{"compound": "β-Si3N4(0001) with 6.0 NH2 and 6.0 NH per nm²", "system": "surface N atom (bonded to 2 H and Si, and to W of the adsorbate; donating 2 H bonds to N; 0.1 Å below the adsorbate-free surface's top heavy atom) beside intact adsorbed WF6, coverage 0.67 per nm²", "method": "r²SCAN on r²SCAN+rVV10 geometries", "net Bader charge of the nitrogen atom in the ground state [e]": -1.56, "N Bader charge (core-hole state, incl. hole charge) [e]": -1.43}
{"compound": "lanthanum-doped wurtzite GaN (41.7% of cation sites)", "system": "fully relaxed, single Ga₂₈La₂₀N₄₈ SQS", "method": "PBEsol", "remark": "not checked against measurements", "static dielectric constant in the c-plane, strain-clamped": 21.54, "static k value along c at fixed strain": 23.12}
{"compound": "anatase titanium dioxide", "system": "substitutional iron on the titanium site, charge -1, spin 5/2, about D2d symmetry, nucleus: Ti with 6 O at 1.90 to 2.00 Å, 3.03 Å from the atom with the most spin, mean of 4 alike", "method": "HSE06", "remark": "hardly checked against measurements for such a metal", "isotropic HFCC of titanium-47 [MHz]": -0.33, "anisotropic HFCC b(⁴⁷Ti) in A∥ = A_iso + 2b [MHz]": -0.17}
{"compound": "glassy InGaZnO₄", "system": "O atom (bonded to 3 In and 1 Ga; 3.56 Å from the defect) at an O vacancy holding one H (charge -1; as H on metal; the missing O was bonded to 1 In, 1 Ga and 1 Zn; nearest metals In at 1.5 Å, Ga at 1.6 Å, Ga at 2.6 Å, Ga at 3.5 Å and Ga at 3.6 Å)", "method": "LAK on r²SCAN geometries", "remark": "such values missed their lab check; a learned potential made the glass; the structure isn't a minimum in HSE06; metals trap two of the electrons, and in HSE06 such forms are almost never as stable as charge +1", "C_Q (e²qQ/h) of ¹⁷O [MHz]": -2.17}
{"compound": "amorphous oxide with a metal composition of In:Ga:Zn = 3:1:2", "system": "Ga atom (bonded to 4 O; 2.77 Å from the defect) at an O vacancy holding two H (charge 0; as two H on metals; the missing O was bonded to 2 In and 1 Ga; nearest metals In at 1.8 Å, Ga at 2.1 Å, In at 2.4 Å, Ga at 3.1 Å and Zn at 3.4 Å)", "method": "r2SCAN", "remark": "not checked against measurements; a learned potential made the glass; includes a lasting rearrangement of the glass; with the core hole its sign may differ", "initial-state Ga 1s core-level shift (CLS) from the mean Ga binding energy in the defect-free film [eV]": -0.22, "initial-state ΔBE(Ga 1s) vs. the same atom without the defect [eV]": -0.04}
{"compound": "TiC (100), bare", "system": "HfCl4 adsorbed on a full inhibitor layer of butanethiol (bound by BuSH → C4H9S* + H*; 2.5 per nm²), A = 1.21 nm² per cell", "method": "transition-state theory on rev-vdW-DF2//r²SCAN+rVV10", "remark": "not checked against measurements; with estimated vibrations", "activation energy for molecular desorption from the Arrhenius equation at 250 °C [eV]": 2.29, "log10[k_des,mol (s⁻¹)] at 150 °C": -9.6, "log10[k_des,mol (s⁻¹)] at 250 °C": -4.4, "log10[k_des,mol (s⁻¹)] at 350 °C": -0.8}
{"compound": "zircon-type hafnium silicate", "system": "oxygen–silicon divacancy, charge -2, atom: O with 2 Hf at 1.92 to 1.99 Å, 1.7 Å from the defect", "method": "HSE06 ΔSCF on r²SCAN geometries", "remark": "such values missed their lab check", "O 1s binding energy shift with respect to the pristine bulk [eV]": -3.10}
{"compound": "[Cu(S₂O₃)(H₂O)₃]- (solvent: water)", "system": "roughly seesaw, singlet, ligand bound by 1 S; ligand, in any protonation state: thiosulfate", "method": "ωB97M-V/SMD//B3LYP-D4 with no outer waters", "Wiberg bond index (WBI) for Cu–S(ligand)": 0.36, "min. Cu–O(aqua) Wiberg bond order (WBO)": 0.05, "Cu–H₂O Wiberg bond order (highest value)": 0.13}
{"compound": "Mo/o-Hf₀.₅Zr₀.₅O₂/Mo stack in short circuit ((001)-oriented Pca2_1 film, (110)-oriented metal)", "system": "abrupt-interface single-domain slab with 8 cation planes, ordered cation arrangement, film lattice imposed in plane on bcc Mo, zero of polarization at cubic fluorite, 1/2 N inserted at the top interface per topmost cation, P toward the bottom electrode", "method": "TASK on r²SCAN+rVV10 geometries", "remark": "not checked against measurements", "electron barrier shift ΔΦe at the upper interface (nonstoichiometric minus stoichiometric) [eV]": -0.11}
{"compound": "amorphous Si:H at 10 at.% H concentration (cell composition H₁₂Si₁₀₈)", "system": "reaction Si-Si + HF → Si-F + H-Si of one molecule with one Si-Si bond, one typical bond, r = 2.37 Å, CN = 4 for the attacked Si and 4 for the leaving Si, all neighbors Si, leaving-atom angles to the bond 90°/96°/116°", "method": "transition-state theory on r²SCAN+rVV10", "remark": "not checked against measurements; a learned potential made the glass; some cells of the glass have a lower form; may be several orders of magnitude too high; the highest of 2 saddles; no tunnelling or back reaction", "log10(r/s⁻¹) for the per-bond rate r at 25 °C and an equilibrium gas pressure of 1 bar": -14.1}
{"compound": "amorphous In-Ga-Zn oxide (In:Ga:Zn = 2:3:1)", "system": "Ga atom (bonded to 5 O; 3.50 Å from the defect) (the higher in coupling of 2 such) at an O vacancy (charge 0; the missing O was bonded to 1 In and 2 Ga; nearest metals Ga at 1.5 Å, Ga at 1.5 Å, In at 2.3 Å, Ga at 2.7 Å and Ga at 3.5 Å)", "method": "LAK on r²SCAN geometries", "remark": "such values missed their lab check; a learned potential made the glass", "NQCC C_Q for Ga-71 [MHz]": -11.2}
{"compound": "atomic Ti adsorbed on Si-terminated C54-TiSi2(111) precovered with 2.2 Ti(Cp) per nm²", "system": "1.82 nm² cell", "method": "RPBE//rev-vdW-DF2", "remark": "the same calculation in rev-vdW-DF2 missed its lab check on clean surfaces; the program warned about an electronic state", "ΔE_form vs. Ti(s) [eV]": 0.16}
{"compound": "free-standing (0001)-cut membrane of corundum-structured Al₂O₃ (R-3c) comprising 8 cationic layers", "system": "indexed in a 4.8 × 4.8 × 13.0 Å basis, double-sided H₂O adsorption, 1 per side per 20 Å² cell", "method": "PBEsol on r²SCAN+rVV10 geometries", "remark": "not checked against measurements; sensitive to the arrangement of H", "absolute value of the vacuum-level discontinuity across the film [eV]": 0.01}
{"compound": "Ce-doped polar orthorhombic Hf₀.₅Zr₀.₅O₂ (Pca2₁) with Ce on 12.5% of cation sites", "system": "biaxially strained (+2%) (111) film, one Hf₁₄Zr₁₄Ce₄O₆₄ special quasi-random supercell, monodomain state, direction 1 the long axis and direction 3 the polar axis, with P measured from fluorite", "method": "PBEsol", "remark": "not checked against measurements", "piezoelectric constant e33 [C/m²]": -1.40, "piezoelectric constant e31 [C/m²]": -2.18, "piezoelectric constant e32 [C/m²]": -1.61, "piezoelectric constant e15 [C/m²]": -0.33, "piezoelectric constant e24 [C/m²]": 0.70}
{"compound": "tantalum nitride", "space_group": "P-6m2, hexagonal", "method": "r²SCAN+rVV10 on rescaled r²SCAN geometries", "formation energy [eV atom⁻¹]": -1.4, "expt.": "TaN (phase not stated): formation enthalpy -1.26 eV/atom (298 K)"}
{"compound": "gas-phase reaction SiMe(NMe2)3 + NH3 → SiMe(NH2)(NMe2)2 + HNMe2", "method": "PBE0-D3(BJ)", "modulus of the imaginary harmonic frequency of the transition structure [cm⁻¹]": 893, "breaking N-H bond length in the transition state [angstrom]": 1.379, "breaking Si-N bond length in the transition state [angstrom]": 1.928, "length of the incipient N-H bond at the first-order saddle point [angstrom]": 1.186, "length of the incipient Si-N bond at the first-order saddle point [angstrom]": 2.073}